Simulation summary

LiSnAs in R$\bar{3}$m, #166, Sn$_{\mathrm{Li}}^{0}$ center, 24-atom cell, from the pure elements / HSE06 (remark: doubtful: it includes the strain energy of another functional's geometry) / defect formation energy: 2.66 eV